Calculated properties

compound; case; method; remark; result
Ruddlesden-Popper Sr3Ti2O7 with 4 Pb for Sr in 2 formula units; lowest arrangement found, stress-free, space group C2/m; HSE06 on r²SCAN+rVV10 geometries; "not checked against measurements; functionals give different space groups"; theoretical bandgap energy 3.61 eV
wurtzite GaN alloyed with In at 33.3% of the cation sites; (0001) film at 0% biaxial strain, one quasi-random Ga32In16N48 cell, lowest unconstrained path found for polarization reversal in 48 formula units; HSE06 on r²SCAN+rVV10 geometries; -; theoretical bandgap energy (at the transition state) 2.13 eV
wurtzite GaN with In on 8.33% of the cation sites; (0001) film at -1% biaxial strain, one quasi-random Ga44In4N48 cell; r²SCAN+rVV10; the same calculation in HSE06 missed its lab check; theoretical bandgap energy (counting any defect levels) 2.09 eV
B3-type ZnO:Ti with cation-site occupancies of 2.08% Ti and 2.08% compensating vacancies; stress-free, one quasi-random Zn46TiO48 cell; HSE06 on r²SCAN+rVV10 geometries; this method missed its lab check; theoretical bandgap energy (counting any defect levels) 2.33 eV
La,Ce-codoped polar orthorhombic (Pca2_1) HfO2 with La on 6.25% and Ce on 3.12% of the cation sites and compensating vacancies on 1.56% of the O sites; stress-free, one quasi-random Hf29La2CeO63 cell; hybrid DFT (HSE06); not checked against measurements; theoretical bandgap energy (counting any defect levels) 4.09 eV
Gd,Ce-codoped polar orthorhombic (Pca2_1) HfO2 with Gd on 12.5% and Ce on 6.25% of the cation sites and compensating vacancies on 3.12% of the O sites; stress-free, one quasi-random Hf26Gd4Ce2O62 cell; HSE06 on r²SCAN+rVV10 geometries; "not checked against measurements; the polar phase is strongly distorted; 4f levels left out"; theoretical bandgap energy (counting any defect levels) 3.52 eV
perovskite modification of SrTiO3; (110) film at +3% biaxial strain, space group Cc; DD-PBE0 on r²SCAN+rVV10 geometries; not checked against measurements; theoretical bandgap energy 3.79 eV
polar Pca2₁ phase of HfO2 with 12.5 cat.% Y and F on 6.25% of anion sites; stress-free, one quasi-random Hf28Y4O60F4 cell; DFT (LDA); not checked against measurements; theoretical bandgap energy (counting any defect levels) 4.31 eV